aqueous cleavage of the Sn-O bond of Sn(CH3)(OH)2-OSn(OH)2CH3 (a cluster model of a tin-oxo resist) by OH⁻, 3 further explicit waters, etchant at 1 mol/L, hydrolysis
functional: ωB97M-V/SMD//B3LYP-D4
remark: this method missed its lab check; rough, as its top isn't a saddle; the metal has fewer neighbors than in many solids, so may react far more easily than its film; the metal may hold too few waters; ωB97M-V's barriers on metals are below measured ones; forms with a further bridge, which can be much lower, were left out
gas-phase electronic contribution to ΔG‡ at 25 °C: 35.4 kJ/mol
continuum solvation contribution to ΔG‡ at 25 °C: 6.5 kJ/mol
ZPE contribution to ΔG‡ at 25 °C: -6.7 kJ/mol
thermal enthalpy contribution to the Gibbs free energy of activation at 25 °C: 0.4 kJ/mol
contribution of the entropy of activation to ΔG‡ at 25 °C (−TΔS‡): -2.1 kJ/mol

HF2⁻-induced rupture of the Si–Br bond of SiH3-Br in aqueous media, 3 further explicit waters, etchant at 1 mol/L, associative path
functional: ωB97M-V/SMD//B3LYP-D4
remark: this method missed its lab check; rough, as its top isn't a saddle
gas-phase electronic contribution to ΔG‡ at 25 °C: -37.7 kJ/mol
continuum solvation contribution to ΔG‡ at 25 °C: 23.7 kJ/mol
ZPE contribution to ΔG‡ at 25 °C: 2.5 kJ/mol
thermal enthalpy contribution to the Gibbs free energy of activation at 25 °C: 5.4 kJ/mol
contribution of the entropy of activation to ΔG‡ at 25 °C (−TΔS‡): 34.7 kJ/mol

hydrolytic Si–N scission mediated by aqueous H3PO4 in a Si(NHSiH3)(OH)2-NHSiH3 cluster representing silicon nitride, 3 further explicit waters, etchant at 1 mol/L, associative path
functional: ωB97M-V/SMD//B3LYP-D4
remark: this method missed its lab check; ωB97M-V's Si-N barriers are far below those from measured etch rates
gas-phase electronic contribution to ΔG‡ at 25 °C: 36.5 kJ/mol
continuum solvation contribution to ΔG‡ at 25 °C: 20.5 kJ/mol
ZPE contribution to ΔG‡ at 25 °C: -5.3 kJ/mol
thermal enthalpy contribution to the Gibbs free energy of activation at 25 °C: -2.1 kJ/mol
contribution of the entropy of activation to ΔG‡ at 25 °C (−TΔS‡): 3.4 kJ/mol

the aqueous cleavage of the Si-N bond of Si(NHSiH3)2(NH2)-NHSiH3 (a cluster model of silicon nitride) by OH⁻, 3 further explicit waters, etchant at 1 mol/L, associative path
functional: ωB97M-V/SMD//B3LYP-D4
remark: this method missed its lab check; ωB97M-V's Si-N barriers are far below those from measured etch rates
gas-phase electronic contribution to ΔG‡ at 25 °C: -80.5 kJ/mol
continuum solvation contribution to ΔG‡ at 25 °C: 57.7 kJ/mol
ZPE contribution to ΔG‡ at 25 °C: 13.5 kJ/mol
thermal enthalpy contribution to the Gibbs free energy of activation at 25 °C: -7.1 kJ/mol
contribution of the entropy of activation to ΔG‡ at 25 °C (−TΔS‡): 71.6 kJ/mol

aqueous cleavage of the Si-N bond of Si(NH2)2-NH in the ring Si(NH2)2NH(SiH2NH)2 (a cluster model of silicon nitride) by F⁻, 3 further explicit waters, etchant at 1 mol/L, associative path
functional: ωB97M-V/SMD//B3LYP-D4
remark: this method missed its lab check; ωB97M-V's Si-N barriers are far below those from measured etch rates
gas-phase electronic contribution to ΔG‡ at 25 °C: -17.9 kJ/mol
continuum solvation contribution to ΔG‡ at 25 °C: 15.9 kJ/mol
ZPE contribution to ΔG‡ at 25 °C: 15.4 kJ/mol
thermal enthalpy contribution to the Gibbs free energy of activation at 25 °C: -7.4 kJ/mol
contribution of the entropy of activation to ΔG‡ at 25 °C (−TΔS‡): 72.5 kJ/mol

Ge–H bond cleavage by F⁻ in the germanium cluster model GeH(GeH3)2–H in aqueous solution, 6 further explicit waters, etchant at 1 mol/L, direct path with no adduct
functional: ωB97M-V/SMD//B3LYP-D4
remark: this method missed its lab check; ωB97M-V's barriers for Ge and SiGe are far above those from measured etch rates
gas-phase electronic contribution to ΔG‡ at 25 °C: 83.0 kJ/mol
continuum solvation contribution to ΔG‡ at 25 °C: 27.9 kJ/mol
ZPE contribution to ΔG‡ at 25 °C: -4.7 kJ/mol
thermal enthalpy contribution to the Gibbs free energy of activation at 25 °C: 1.5 kJ/mol
contribution of the entropy of activation to ΔG‡ at 25 °C (−TΔS‡): 52.0 kJ/mol

NH3-assisted hydrolysis of the Si–Si bond in the silicon cluster model Si(SiH3)F2-SiH3 in aqueous solution, 3 further explicit waters, etchant at 1 mol/L, associative path
functional: ωB97M-V/SMD//B3LYP-D4
remark: this method missed its lab check
gas-phase electronic contribution to ΔG‡ at 25 °C: 93.0 kJ/mol
continuum solvation contribution to ΔG‡ at 25 °C: -38.8 kJ/mol
ZPE contribution to ΔG‡ at 25 °C: -6.3 kJ/mol
thermal enthalpy contribution to the Gibbs free energy of activation at 25 °C: 0.1 kJ/mol
contribution of the entropy of activation to ΔG‡ at 25 °C (−TΔS‡): -2.4 kJ/mol

the aqueous oxidation of the Si-H bond of SiH2(SiH3)-H (a cluster model of silicon) by H2O2, 3 further explicit waters, etchant at 1 mol/L, one-step oxidation
functional: ωB97M-V/SMD//B3LYP-D4
remark: this method missed its lab check
gas-phase electronic contribution to ΔG‡ at 25 °C: 76.8 kJ/mol
continuum solvation contribution to ΔG‡ at 25 °C: 24.5 kJ/mol
ZPE contribution to ΔG‡ at 25 °C: -1.8 kJ/mol
thermal enthalpy contribution to the Gibbs free energy of activation at 25 °C: 0.3 kJ/mol
contribution of the entropy of activation to ΔG‡ at 25 °C (−TΔS‡): 45.3 kJ/mol

Si-O bond breaking (Ga silicate cluster: Si(OH)3-OGa(OH)2(H2O), etching species: OH⁻, solvent: water), 3 further explicit waters, etchant at 1 mol/L, associative path
functional: ωB97M-V/SMD//B3LYP-D4
remark: this method missed its lab check; the metal has fewer neighbors than in many solids, so may react far more easily than its film; the metal may hold too few waters; forms with a further bridge, which can be much lower, were left out
gas-phase electronic contribution to ΔG‡ at 25 °C: 141.6 kJ/mol
continuum solvation contribution to ΔG‡ at 25 °C: -30.3 kJ/mol
ZPE contribution to ΔG‡ at 25 °C: -9.2 kJ/mol
thermal enthalpy contribution to the Gibbs free energy of activation at 25 °C: -2.9 kJ/mol
contribution of the entropy of activation to ΔG‡ at 25 °C (−TΔS‡): 5.3 kJ/mol

the aqueous cleavage of the Si-N bond of Si(NHSiH3)(OSiH3)(OH)-NHSiH3 (a cluster model of silicon oxynitride) by F⁻, 3 further explicit waters, etchant at 1 mol/L, associative path
functional: ωB97M-V/SMD//B3LYP-D4
remark: this method missed its lab check; ωB97M-V's Si-N barriers are far below those from measured etch rates
gas-phase electronic contribution to ΔG‡ at 25 °C: -79.2 kJ/mol
continuum solvation contribution to ΔG‡ at 25 °C: 67.0 kJ/mol
ZPE contribution to ΔG‡ at 25 °C: 10.4 kJ/mol
thermal enthalpy contribution to the Gibbs free energy of activation at 25 °C: -9.0 kJ/mol
contribution of the entropy of activation to ΔG‡ at 25 °C (−TΔS‡): 78.0 kJ/mol

the aqueous cleavage of the Si-Cl bond of Si(OSiH3)(OH)2-Cl (a cluster model of SiO2 with leftover Cl) by HF, 3 further explicit waters, etchant at 1 mol/L, associative path
functional: ωB97M-V/SMD//B3LYP-D4
remark: this method missed its lab check
gas-phase electronic contribution to ΔG‡ at 25 °C: -0.4 kJ/mol
continuum solvation contribution to ΔG‡ at 25 °C: -14.8 kJ/mol
ZPE contribution to ΔG‡ at 25 °C: 5.2 kJ/mol
thermal enthalpy contribution to the Gibbs free energy of activation at 25 °C: -1.5 kJ/mol
contribution of the entropy of activation to ΔG‡ at 25 °C (−TΔS‡): 54.5 kJ/mol

aqueous cleavage of the Zn-O bond of Zn(OH)(H2O)2-OIn(OH)2(H2O) (a cluster model of an oxide of In, Ga, Zn or Sn, such as IGZO or ITO) by oxalic acid, 3 further explicit waters, etchant at 1 mol/L, a path on which the metal first binds the new group
functional: ωB97M-V/SMD//B3LYP-D4
remark: this method missed its lab check; rough, as its top isn't a saddle; the metal has fewer neighbors than in many solids, so may react far more easily than its film; the metal may hold too few waters; ωB97M-V's barriers on metals are below measured ones; forms with a further bridge, which can be much lower, were left out
gas-phase electronic contribution to ΔG‡ at 25 °C: 51.2 kJ/mol
continuum solvation contribution to ΔG‡ at 25 °C: -3.0 kJ/mol
ZPE contribution to ΔG‡ at 25 °C: -5.0 kJ/mol
thermal enthalpy contribution to the Gibbs free energy of activation at 25 °C: -0.3 kJ/mol
contribution of the entropy of activation to ΔG‡ at 25 °C (−TΔS‡): 0.3 kJ/mol

neutral Ge–O bond hydrolysis in Ge(OH)3–OGeH3 (GeO2 cluster model) in water, 3 further explicit waters, in pure water, associative path
functional: ωB97M-V/SMD//B3LYP-D4
remark: this method missed its lab check
gas-phase electronic contribution to ΔG‡ at 25 °C: -5.2 kJ/mol
continuum solvation contribution to ΔG‡ at 25 °C: 5.2 kJ/mol
ZPE contribution to ΔG‡ at 25 °C: 12.2 kJ/mol
thermal enthalpy contribution to the Gibbs free energy of activation at 25 °C: -5.8 kJ/mol
contribution of the entropy of activation to ΔG‡ at 25 °C (−TΔS‡): 60.0 kJ/mol

aqueous cleavage of the Si-O bond of Si((CH2)3NH2)(OH)2-OSiH3 (a cluster model of a low-k film or a silane's monolayer) by HF with H3O⁺, 3 further explicit waters, etchant at 1 mol/L, its parts already together, associative path
functional: ωB97M-V/SMD//B3LYP-D4
remark: this method missed its lab check
gas-phase electronic contribution to ΔG‡ at 25 °C: -12.7 kJ/mol
continuum solvation contribution to ΔG‡ at 25 °C: 54.1 kJ/mol
ZPE contribution to ΔG‡ at 25 °C: 0.5 kJ/mol
thermal enthalpy contribution to the Gibbs free energy of activation at 25 °C: -2.1 kJ/mol
contribution of the entropy of activation to ΔG‡ at 25 °C (−TΔS‡): 4.0 kJ/mol

breaking of the Si–C bond in Si(CH2SiH3)2(OH)-CH2SiH3 (model cluster for SiC or SiCO) by aqueous HF, 3 further explicit waters, etchant at 1 mol/L, dissociative path
functional: ωB97M-V/SMD//B3LYP-D4
remark: this method missed its lab check
gas-phase electronic contribution to ΔG‡ at 25 °C: 95.8 kJ/mol
continuum solvation contribution to ΔG‡ at 25 °C: 1.0 kJ/mol
ZPE contribution to ΔG‡ at 25 °C: 0.3 kJ/mol
thermal enthalpy contribution to the Gibbs free energy of activation at 25 °C: 0.4 kJ/mol
contribution of the entropy of activation to ΔG‡ at 25 °C (−TΔS‡): 51.7 kJ/mol

aqueous cleavage of the Ti-N bond of Ti(OH)3-NH2 (a cluster model of the oxidised surface of a nitride of Ti) by HO2⁻ (keeping its O-O bond), 3 further explicit waters, etchant at 1 mol/L, a path on which the metal first binds the new group
functional: ωB97M-V/SMD//B3LYP-D4
remark: this method missed its lab check; the metal has fewer neighbors than in many solids, so may react far more easily than its film; the metal may hold too few waters; ωB97M-V's barriers on metals are below measured ones
gas-phase electronic contribution to ΔG‡ at 25 °C: 91.6 kJ/mol
continuum solvation contribution to ΔG‡ at 25 °C: -47.5 kJ/mol
ZPE contribution to ΔG‡ at 25 °C: -2.3 kJ/mol
thermal enthalpy contribution to the Gibbs free energy of activation at 25 °C: -3.4 kJ/mol
contribution of the entropy of activation to ΔG‡ at 25 °C (−TΔS‡): 6.4 kJ/mol

neutral Sn–O bond hydrolysis in Sn(OH)3–OSn(OH)3 (SnO2 cluster model) in water, 3 further explicit waters, in pure water, hydrolysis
functional: ωB97M-V/SMD//B3LYP-D4
remark: this method missed its lab check; the metal has fewer neighbors than in many solids, so may react far more easily than its film; the metal may hold too few waters; ωB97M-V's barriers on metals are below measured ones; forms with a further bridge, which can be much lower, were left out
gas-phase electronic contribution to ΔG‡ at 25 °C: 53.7 kJ/mol
continuum solvation contribution to ΔG‡ at 25 °C: -11.5 kJ/mol
ZPE contribution to ΔG‡ at 25 °C: 0.5 kJ/mol
thermal enthalpy contribution to the Gibbs free energy of activation at 25 °C: -2.6 kJ/mol
contribution of the entropy of activation to ΔG‡ at 25 °C (−TΔS‡): 5.1 kJ/mol

the aqueous cleavage of the Si-N bond of Si(NH2)(OH)2-NH2 (a cluster model of silicon nitride) by OH⁻, 3 further explicit waters, etchant at 1 mol/L, associative path
functional: ωB97M-V/SMD//B3LYP-D4
remark: this method missed its lab check; ωB97M-V's Si-N barriers are far below those from measured etch rates
gas-phase electronic contribution to ΔG‡ at 25 °C: -74.3 kJ/mol
continuum solvation contribution to ΔG‡ at 25 °C: 55.5 kJ/mol
ZPE contribution to ΔG‡ at 25 °C: 12.6 kJ/mol
thermal enthalpy contribution to the Gibbs free energy of activation at 25 °C: -2.8 kJ/mol
contribution of the entropy of activation to ΔG‡ at 25 °C (−TΔS‡): 57.1 kJ/mol

Si-O bond-breaking step in the wet etch of Si(CH3)(OH)2-OSiH3 (cluster model of an organosilicate low-k dielectric) by aqueous OH⁻ with N(CH3)4⁺, 3 further explicit waters, etchant at 1 mol/L, its parts already together, associative path
functional: ωB97M-V/SMD//B3LYP-D4
remark: this method missed its lab check
gas-phase electronic contribution to ΔG‡ at 25 °C: 53.0 kJ/mol
continuum solvation contribution to ΔG‡ at 25 °C: -4.5 kJ/mol
ZPE contribution to ΔG‡ at 25 °C: 4.1 kJ/mol
thermal enthalpy contribution to the Gibbs free energy of activation at 25 °C: -6.6 kJ/mol
contribution of the entropy of activation to ΔG‡ at 25 °C (−TΔS‡): 15.2 kJ/mol

the aqueous cleavage of the Ga-O bond of [Ga(OH)3-OSi(OH)3]⁻ (a cluster model of a silicate of Ga) by HF, 3 further explicit waters, etchant at 1 mol/L, a path on which the metal first binds the new group
functional: ωB97M-V/SMD//B3LYP-D4
remark: this method missed its lab check; the metal has fewer neighbors than in many solids, so may react far more easily than its film; the metal may hold too few waters; ωB97M-V's barriers on metals are below measured ones; forms with a further bridge, which can be much lower, were left out
gas-phase electronic contribution to ΔG‡ at 25 °C: 58.4 kJ/mol
continuum solvation contribution to ΔG‡ at 25 °C: -1.8 kJ/mol
ZPE contribution to ΔG‡ at 25 °C: -6.4 kJ/mol
thermal enthalpy contribution to the Gibbs free energy of activation at 25 °C: -5.4 kJ/mol
contribution of the entropy of activation to ΔG‡ at 25 °C (−TΔS‡): 11.9 kJ/mol

Ge-Ge scission by H2O(l) (Ge model cluster: GeF3-GeH3), 3 further explicit waters, in pure water, associative path
functional: ωB97M-V/SMD//B3LYP-D4
remark: this method missed its lab check; ωB97M-V's barriers for Ge and SiGe are far above those from measured etch rates
gas-phase electronic contribution to ΔG‡ at 25 °C: 299.5 kJ/mol
continuum solvation contribution to ΔG‡ at 25 °C: -159.1 kJ/mol
ZPE contribution to ΔG‡ at 25 °C: 0.4 kJ/mol
thermal enthalpy contribution to the Gibbs free energy of activation at 25 °C: -4.0 kJ/mol
contribution of the entropy of activation to ΔG‡ at 25 °C (−TΔS‡): 53.0 kJ/mol

Sc–N bond cleavage in Sc(OH)2(H2O)-NHSc(OH)2(H2O) (a cluster model of ScN) by HCl in aqueous solution, 3 further explicit waters, etchant at 1 mol/L, its parts already together, a path on which the metal first binds the new group
functional: ωB97M-V/SMD//B3LYP-D4
remark: this method missed its lab check; the metal has fewer neighbors than in many solids, so may react far more easily than its film; the metal may hold too few waters; ωB97M-V's barriers on metals are below measured ones; forms with a further bridge, which can be much lower, were left out
gas-phase electronic contribution to ΔG‡ at 25 °C: 64.0 kJ/mol
continuum solvation contribution to ΔG‡ at 25 °C: -2.3 kJ/mol
ZPE contribution to ΔG‡ at 25 °C: -1.8 kJ/mol
thermal enthalpy contribution to the Gibbs free energy of activation at 25 °C: -5.9 kJ/mol
contribution of the entropy of activation to ΔG‡ at 25 °C (−TΔS‡): 12.0 kJ/mol

aqueous cleavage of the Si-O bond of Si(CH3)3-OSi(OH)3 (a cluster model of a silylated oxide or low-k film) by water (helped by F⁻), 3 further explicit waters, etchant at 1 mol/L, direct path with no adduct
functional: ωB97M-V/SMD//B3LYP-D4
remark: this method missed its lab check
gas-phase electronic contribution to ΔG‡ at 25 °C: -9.6 kJ/mol
continuum solvation contribution to ΔG‡ at 25 °C: 53.6 kJ/mol
ZPE contribution to ΔG‡ at 25 °C: 8.4 kJ/mol
thermal enthalpy contribution to the Gibbs free energy of activation at 25 °C: -3.6 kJ/mol
contribution of the entropy of activation to ΔG‡ at 25 °C (−TΔS‡): 63.4 kJ/mol

Si–Si bond oxidation in Si(OH)3-SiH3 (Si cluster model) by aqueous HO2⁻, no further explicit waters, etchant at 1 mol/L, multistep oxidation
functional: ωB97M-V/SMD//B3LYP-D4
remark: this method missed its lab check; with so few waters the separated reactants lie too high, so the etchant seems too reactive
gas-phase electronic contribution to ΔG‡ at 25 °C: 20.1 kJ/mol
continuum solvation contribution to ΔG‡ at 25 °C: 4.5 kJ/mol
ZPE contribution to ΔG‡ at 25 °C: 1.6 kJ/mol
thermal enthalpy contribution to the Gibbs free energy of activation at 25 °C: -2.9 kJ/mol
contribution of the entropy of activation to ΔG‡ at 25 °C (−TΔS‡): 7.5 kJ/mol

aqueous cleavage of the Si-N bond of Si(OH)2-NH in the ring Si(OH)2NH(SiH2NH) (a cluster model of silicon nitride) by F⁻, 3 further explicit waters, etchant at 1 mol/L, associative path
functional: ωB97M-V/SMD//B3LYP-D4
remark: this method missed its lab check; ωB97M-V's Si-N barriers are far below those from measured etch rates
gas-phase electronic contribution to ΔG‡ at 25 °C: -98.3 kJ/mol
continuum solvation contribution to ΔG‡ at 25 °C: 61.1 kJ/mol
ZPE contribution to ΔG‡ at 25 °C: 12.8 kJ/mol
thermal enthalpy contribution to the Gibbs free energy of activation at 25 °C: -3.6 kJ/mol
contribution of the entropy of activation to ΔG‡ at 25 °C (−TΔS‡): 62.1 kJ/mol

hydrolytic Si–N scission mediated by aqueous H3PO4 in a Si(OH)3-NH2 cluster representing silicon nitride, 3 further explicit waters, etchant at 1 mol/L, associative path
functional: ωB97M-V/SMD//B3LYP-D4
remark: this method missed its lab check; ωB97M-V's Si-N barriers are far below those from measured etch rates
gas-phase electronic contribution to ΔG‡ at 25 °C: 146.9 kJ/mol
continuum solvation contribution to ΔG‡ at 25 °C: -93.9 kJ/mol
ZPE contribution to ΔG‡ at 25 °C: -3.3 kJ/mol
thermal enthalpy contribution to the Gibbs free energy of activation at 25 °C: -1.4 kJ/mol
contribution of the entropy of activation to ΔG‡ at 25 °C (−TΔS‡): 1.7 kJ/mol

wet-etch step in which aqueous H2O2 breaks the Ge-O bond of the GeO2 cluster model Ge(OH)3-OGeH3 while keeping its own O-O bond, 3 further explicit waters, etchant at 1 mol/L, associative path
functional: ωB97M-V/SMD//B3LYP-D4
remark: this method missed its lab check
gas-phase electronic contribution to ΔG‡ at 25 °C: -81.8 kJ/mol
continuum solvation contribution to ΔG‡ at 25 °C: 74.3 kJ/mol
ZPE contribution to ΔG‡ at 25 °C: 2.3 kJ/mol
thermal enthalpy contribution to the Gibbs free energy of activation at 25 °C: -4.8 kJ/mol
contribution of the entropy of activation to ΔG‡ at 25 °C (−TΔS‡): 65.4 kJ/mol

the aqueous cleavage of the Ge-H bond of GeH(SiH3)(OH)-H (a cluster model of SiGe) by water, 3 further explicit waters, in pure water, direct path with no adduct
functional: ωB97M-V/SMD//B3LYP-D4
remark: this method missed its lab check; ωB97M-V's barriers for Ge and SiGe are far above those from measured etch rates
gas-phase electronic contribution to ΔG‡ at 25 °C: 148.6 kJ/mol
continuum solvation contribution to ΔG‡ at 25 °C: -21.2 kJ/mol
ZPE contribution to ΔG‡ at 25 °C: -8.5 kJ/mol
thermal enthalpy contribution to the Gibbs free energy of activation at 25 °C: -1.3 kJ/mol
contribution of the entropy of activation to ΔG‡ at 25 °C (−TΔS‡): 44.1 kJ/mol

reaction [GeF4–F]⁻(aq) + H2O (Ge–F bond scission), 3 further explicit waters, in pure water, associative path
functional: ωB97M-V/SMD//B3LYP-D4
remark: this method missed its lab check
gas-phase electronic contribution to ΔG‡ at 25 °C: 12.1 kJ/mol
continuum solvation contribution to ΔG‡ at 25 °C: 52.6 kJ/mol
ZPE contribution to ΔG‡ at 25 °C: -4.5 kJ/mol
thermal enthalpy contribution to the Gibbs free energy of activation at 25 °C: -1.7 kJ/mol
contribution of the entropy of activation to ΔG‡ at 25 °C (−TΔS‡): 3.1 kJ/mol

the aqueous oxidation of the Si-H bond of Si(OSiH3)(SiH3)(OH)-H (a cluster model of silicon with oxygen) by HO2⁻, 3 further explicit waters, etchant at 1 mol/L, multistep oxidation
functional: ωB97M-V/SMD//B3LYP-D4
remark: this method missed its lab check; probably too high, as this functional overestimates saddles with a long O-O bond
gas-phase electronic contribution to ΔG‡ at 25 °C: 47.6 kJ/mol
continuum solvation contribution to ΔG‡ at 25 °C: 10.3 kJ/mol
ZPE contribution to ΔG‡ at 25 °C: -4.8 kJ/mol
thermal enthalpy contribution to the Gibbs free energy of activation at 25 °C: -2.5 kJ/mol
contribution of the entropy of activation to ΔG‡ at 25 °C (−TΔS‡): 8.6 kJ/mol

aqueous-phase Si–N bond cleavage by H2O, aided by H3PO4, in the SiO_xN_y model cluster Si(OSiH3)(NH2)2-NHSiH3, 3 further explicit waters, etchant at 1 mol/L, associative path
functional: ωB97M-V/SMD//B3LYP-D4
remark: this method missed its lab check; probably overstates the barrier, as another protonated group would leave first; ωB97M-V's Si-N barriers are far below those from measured etch rates
gas-phase electronic contribution to ΔG‡ at 25 °C: 166.4 kJ/mol
continuum solvation contribution to ΔG‡ at 25 °C: -54.8 kJ/mol
ZPE contribution to ΔG‡ at 25 °C: -11.9 kJ/mol
thermal enthalpy contribution to the Gibbs free energy of activation at 25 °C: 1.4 kJ/mol
contribution of the entropy of activation to ΔG‡ at 25 °C (−TΔS‡): -7.0 kJ/mol

aqueous cleavage of the Si-O bond of Si(OH)2-O in the ring Si(OH)2O(SiH2O) (a cluster model of strained SiO2) by HF with H3O⁺, 3 further explicit waters, etchant at 1 mol/L, its parts already together, associative path
functional: ωB97M-V/SMD//B3LYP-D4
remark: this method missed its lab check
gas-phase electronic contribution to ΔG‡ at 25 °C: -46.1 kJ/mol
continuum solvation contribution to ΔG‡ at 25 °C: 16.9 kJ/mol
ZPE contribution to ΔG‡ at 25 °C: 10.6 kJ/mol
thermal enthalpy contribution to the Gibbs free energy of activation at 25 °C: -1.7 kJ/mol
contribution of the entropy of activation to ΔG‡ at 25 °C (−TΔS‡): 56.2 kJ/mol